Calculated properties

We ran PET-OMat-S+D3(BJ) (machine-learned potential) on GeSi4C5 (R3m, No. 160) and found that its elastic stiffness c44 is 155.6 GPa, its Poisson's ratio νH in the Hill approximation is 0.171, its HV (empirical estimate) is 26.82 GPa, its polycrystalline longitudinal elastic wave velocity vl is 10.78 km/s, its transverse acoustic velocity vT in polycrystalline form is 6.793 km/s and its Debye temperature from elastic constants is 1014 K. We ran PBEsol on SnAg2BeTe4 (I-42m, No. 121) and found that its K0 is 49 GPa. When PdBa3As4 (Immm, No. 71) is calculated with SCAN, the density of states within about 0.2 eV of the Fermi energy is 0.228 states/eV per atom. We ran MACE-MPA-0 (machine-learned potential) on FeCr3V4 (C2, No. 5) and found that its transverse acoustic velocity vT in polycrystalline form is 3.506 km/s and its Debye temperature from elastic constants is 506.4 K. We ran PBEsol on MgCd3SeTe3 (Pmm2, No. 25) and found that its E_form is -0.5 eV atom⁻¹. When CrW5 (P4/mmm, No. 123) is calculated with HISS, the lowest optical phonon frequency at Γ (imaginary shown as negative) is 95.81 cm-1. When RhZrHf2 (P4/mmm, No. 123) is calculated with r2SCAN, the lattice constant a is 3.271 angstrom, the c is 7.352 angstrom, the density is 11.63 g/cm³ and the average nearest-neighbor distance is 2.886 angstrom. When Be3ZnSe4 (P-43m) (at 7.5 GPa) is calculated with optB88-vdW (remark: without LO-TO splitting), the highest optical phonon frequency at Γ is 591 cm-1. We ran PET-OMat-S (machine-learned potential) on CuRuTi2 (Fm-3m, No. 225) and found that its mean atomic volume is 15 A^3/atom. We ran LDA on Al2Ca2Se5 (P-3m1, No. 164) and found that its calculated bandgap is 0.7 eV. When AsSe5F (P1, No. 1) is calculated with RS-DDH, the calculated bandgap is 1.8 eV. When MgBaO2 (Pnma, No. 62) is calculated with HSE06+BSE, the n_BSE(589 nm) is 2.030. When AlMgBa4 (P4/mmm, No. 123) is calculated with HISS, the lowest optical phonon frequency at Γ (imaginary shown as negative) is 26.69 cm-1. When Pb2Si3C3 (Pm) is calculated with PBEsol, the density of states within about 0.2 eV of the Fermi energy is 0.275 states/eV per atom. When PbCaSeO6 (P312, No. 149) is calculated with HISS+SOC, the me* is 0.44 m0. When Mg4Na2Cs2As3P (I4mm, No. 107) (at a pressure of 8 GPa) is calculated with TM, the mean atomic volume is 23 A^3/atom. When Bi6O8S (R-3, No. 148) is calculated with PBEsol, the mean atomic volume is 18 A^3/atom. When CaO (P63/mmc) (+1.5% biaxial strain in the (0001) plane, other dimensions held) is calculated with PBEsol, the calculated bandgap is 3.0 eV. Measurements on unstrained CaO (Fm-3m) find a band gap of 6.9 eV (direct, optical). We ran MACE-MPA-0 (machine-learned potential) on YLa3Se6 (P3m1, No. 156) and found that its elastic stiffness c44 is 30.38 GPa, its Poisson's ratio νH in the Hill approximation is 0.371, its polycrystalline longitudinal elastic wave velocity vl is 3.612 km/s, its transverse acoustic velocity vT in polycrystalline form is 1.635 km/s and its Debye temperature from elastic constants is 177.2 K. We ran PBEsol on BaCaPt2N2 (P-4m2) and found that its mean atomic volume is 18 A^3/atom. When NaLa2TaO6 (P21/c) (+1.5% shear strain between [010] and [100]) is calculated with HSE06, the calculated smallest valence-to-conduction band gap at the same k-point is 5.905 eV, the energy relative to the unstrained structure is 0.536 meV per atom and the shearing stress is 0.824 GPa. We ran PBEsol on Bi4Cu2Mg2Ba3 (P-3m1, No. 164) and found that its lowest optical phonon frequency at Γ (imaginary shown as negative) is 32.42 cm-1. When Zr2GaN (R-3m) (on the lattice of Ti2GaN) is calculated with r2SCAN, the calculated bandgap is 0.0 eV. When WPt4Pd (Pmmm) is calculated with HSE06, the mean atomic volume is 15 A^3/atom.